| formula | case | method | remark | ground-state IAO charge of F [e] |
|---|---|---|---|---|
| Si3N4 layer on the (001) surface of silicon | added F atom (bonded to 1 Si at 1.62 Å; 0.2 Å into the Si from the interface) at an N vacancy with added 2 F (charge 0; spin moment 1 μB; at the interface) in a stack | HSE06 | one small model of the interface | -0.55 |
| Al2O3 on (110) In0.5Ga0.5As | added F atom (bonded to 1 Al at 1.74 Å; 2.1 Å into the amorphous Al2O3 from the interface) at an As dangling bond (backed by two Ga and one In) with added F (charge 0; 0.3 Å into the amorphous Al2O3 from the interface) in a stack | HSE06 | one small model of the interface; the alloy is an ordered stand-in; the passivant doesn't stay bonded at the defect; the defect has rebonded away from its first site | -0.58 |